Calculations on TiTa3C2 (space group Pm) with r²SCAN, intrinsic part, bands filled at 300 K yield a spin Hall conductivity in r2SCAN of -739 ħ/e S/cm and a spin Hall conductivity in r2SCAN with the spin along its own flow of 228 ħ/e S/cm.

With r²SCAN, intrinsic part, bands filled at 300 K, we obtain for C2Ga6Ta9W (space group P312, No. 149) a spin Hall conductivity in r2SCAN of -1402 ħ/e S/cm.

Calculations on orthorhombic tungsten monoboride with r²SCAN, intrinsic part, bands filled at 300 K yield a spin Hall conductivity in r2SCAN of -228 ħ/e S/cm and a spin Hall conductivity in r2SCAN with the spin along its own flow of 179 ħ/e S/cm.

With r²SCAN, intrinsic part, bands filled at 300 K, we obtain for tungsten diarsenide (space group C2/m, No. 12) a spin Hall conductivity in r2SCAN of 58 ħ/e S/cm and a spin Hall conductivity in r2SCAN with the spin along its own flow of 131 ħ/e S/cm.

Calculations on Ta6Bi2O (space group P-4m2) with r²SCAN, intrinsic part, bands filled at 300 K yield a spin Hall conductivity in r2SCAN of -794 ħ/e S/cm and a spin Hall conductivity in r2SCAN with the spin along its own flow of 252 ħ/e S/cm.

With r²SCAN, intrinsic part, bands filled at 300 K, we obtain for Ir3LuTe2 (space group P-3m1, No. 164) a spin Hall conductivity in r2SCAN of 800 ħ/e S/cm and a spin Hall conductivity in r2SCAN with the spin along its own flow of 321 ħ/e S/cm.

Calculations on Bi2Ir3SSe (space group R3m, No. 160) with r²SCAN, intrinsic part, bands filled at 300 K yield a spin Hall conductivity in r2SCAN of 389 ħ/e S/cm and a spin Hall conductivity in r2SCAN with the spin along its own flow of 448 ħ/e S/cm.

Calculations on dihafnium silicide (space group I4/mcm, No. 140) with r²SCAN, intrinsic part, bands filled at 300 K yield a spin Hall conductivity in r2SCAN of -225 ħ/e S/cm and a spin Hall conductivity in r2SCAN with the spin along its own flow of 110 ħ/e S/cm.

With r²SCAN, intrinsic part, bands filled at 300 K, we obtain for BiHg2Te4 (space group P-3m1, No. 164) a spin Hall conductivity in r2SCAN of 219 ħ/e S/cm and a spin Hall conductivity in r2SCAN with the spin along its own flow of 90 ħ/e S/cm.

With r²SCAN, intrinsic part, bands filled at 300 K, we obtain for Ag4Au2Pd4Po4Te7 (space group C2/m, No. 12) a spin Hall conductivity in r2SCAN of 750 ħ/e S/cm and a spin Hall conductivity in r2SCAN with the spin along its own flow of 336 ħ/e S/cm.

Calculations on CNTa4 (space group P-3m1, No. 164) with r²SCAN, intrinsic part, bands filled at 300 K yield a spin Hall conductivity in r2SCAN of -703 ħ/e S/cm and a spin Hall conductivity in r2SCAN with the spin along its own flow of 42 ħ/e S/cm.

With r²SCAN, intrinsic part, bands filled at 300 K, we obtain for Ta8MoGa2Ge (space group Cccm) a spin Hall conductivity in r2SCAN of -548 ħ/e S/cm and a spin Hall conductivity in r2SCAN with the spin along its own flow of 120 ħ/e S/cm.